Calculated properties

formula; symmetry; case; method; remark; result; experimental value
NbMo7; P4/mmm; +3.6% shear strain between [100] and [001]; r2SCAN; -; "average DOS within approximately ±0.2 eV of the Fermi level 0.508 states/eV per atom; E(ε) − E(0) 6.695 meV atom⁻¹; shear stress 3.772 GPa"; -
Nb2VN3; R32; -; optB88-vdW; -; average DOS within approximately ±0.2 eV of the Fermi level 0.149 states/eV per atom; -
Sc4RhCo2Mg; R-3m, #166; on the lattice of Sc4RhCo2Zn; HSE06; -; average DOS within approximately ±0.2 eV of the Fermi level 0.282 states/eV per atom; -
IrPdGe; P4/nmm, #129; +2% biaxial strain in the (100) plane; r2SCAN+rVV10; -; average DOS within approximately ±0.2 eV of the Fermi level 0.603 states/eV per atom; -
Mg2HfPb; P4/mmm, #123; -; SCAN+rVV10; -; "average DOS within approximately ±0.2 eV of the Fermi level 0.419 states/eV per atom; mean Fermi speed 6.390 10⁵ m/s"; -
CoPt2PdSi4; Pm, #6; -; LDA; doubtful: the average over energy may be far from the value at the Fermi level itself, and can even change the other way; average DOS within approximately ±0.2 eV of the Fermi level 0.254 states/eV per atom; -
Ca4NiAu3; Pmm2, #25; on the lattice of Ca4NiCu3; r2SCAN; -; average DOS within approximately ±0.2 eV of the Fermi level 0.428 states/eV per atom; -
V5Tl; Cmmm, #65; -; N12; -; average DOS within approximately ±0.2 eV of the Fermi level 0.827 states/eV per atom; -
Ru2AgNiAl4; P4mm; -; LDA (VWN); -; average DOS within approximately ±0.2 eV of the Fermi level 0.493 states/eV per atom; -
Nb8Au; I4/mmm, #139; -; r2SCAN; -; "average DOS within approximately ±0.2 eV of the Fermi level 0.857 states/eV per atom; modulus of rigidity (Hill average) 47.58 GPa; E_Hill 131.3 GPa; C11 246.2 GPa; C12 164.4 GPa; C13 138.9 GPa"; -
AgZn5; Cmmm, #65; -1.2% biaxial strain in the (001) plane; N12; -; average DOS within approximately ±0.2 eV of the Fermi level 0.301 states/eV per atom; -
In2S2Te; Immm; -; LDA; -; average DOS within approximately ±0.2 eV of the Fermi level 0.325 states/eV per atom; -
Co2PtPd; P4/mmm, #123; +0.5% uniaxial strain along [001]; HSE06; -; "average DOS within approximately ±0.2 eV of the Fermi level 0.455 states/eV per atom; electron spin polarization in an energy window around E_F -53.68 %; maximum site-projected spin moment 2.374 μB"; -
NiAg5In4; C2/m, #12; -; r2SCAN; -; average DOS within approximately ±0.2 eV of the Fermi level 0.415 states/eV per atom; -
WRuCu; I4mm, #107; on the lattice of NbRuCu; AM05; -; "average DOS within approximately ±0.2 eV of the Fermi level 1.170 states/eV per atom; mean Fermi speed 1.909 10⁵ m/s; electron spin polarization in an energy window around E_F 0.84 %; maximum site-projected spin moment 0.128 μB"; -
Sr2Cu3O5; Cmmm, #65; +1.6% uniaxial strain along [100]; r2SCAN+SOC; -; "average DOS within approximately ±0.2 eV of the Fermi level 0.316 states/eV per atom; E(ε) − E(0) 1.964 meV atom⁻¹; uniaxial stress (+ tensile, − compressive) 2.945 GPa"; -
CdRuNi2C; P4/mmm; +4.5% uniaxial strain along [100], other dimensions held; PBEsol; -; "average DOS within approximately ±0.2 eV of the Fermi level 0.492 states/eV per atom; E(ε) − E(0) 23.28 meV atom⁻¹; uniaxial stress (+ tensile, − compressive) 13.04 GPa"; -
Hf2Ti2PdCu; Cmmm, #65; -3.6% biaxial strain in the (001) plane, other dimensions held; r2SCAN; -; "average DOS within approximately ±0.2 eV of the Fermi level 0.573 states/eV per atom; E(ε) − E(0) 47.13 meV atom⁻¹; average in-plane normal stress (+ tensile, − compressive) -12.90 GPa"; -
Pd3Ga; P6_3/mmc, #194; -; r2SCAN+rVV10; -; average DOS within approximately ±0.2 eV of the Fermi level 0.790 states/eV per atom; -
Pt2In3; P-3m1, #164; -1.5% uniaxial strain along [0001]; optB86b-vdW; -; average DOS within approximately ±0.2 eV of the Fermi level 0.257 states/eV per atom; -
GdNiO2; R-3m; -; PBEsol+SOC; -; "average DOS within approximately ±0.2 eV of the Fermi level 1.249 states/eV per atom; maximum site-projected spin moment 6.699 μB; largest orbital moment magnitude on any atom 0.184 μB"; -
Au2Sb3; P6_3/mmc, #194; on the lattice of Au2Bi3; r2SCAN; -; average DOS within approximately ±0.2 eV of the Fermi level 0.514 states/eV per atom; -
CoPt3; Pm-3m; +2% biaxial strain in the (110) plane, other dimensions held; mTASK; -; "average DOS within approximately ±0.2 eV of the Fermi level 0.722 states/eV per atom; mean Fermi speed 4.502 10⁵ m/s; electron spin polarization in an energy window around E_F -10.10 %; maximum site-projected spin moment 2.442 μB"; unstrained CoPt3 (Cu3Au type, Pm-3m): ordered moment = 1.64 μB (for Co, atomically ordered)
Pd7In; I4/mmm, #139; at 2.5 GPa; vdW-DF-C09; -; average DOS within approximately ±0.2 eV of the Fermi level 1.252 states/eV per atom; -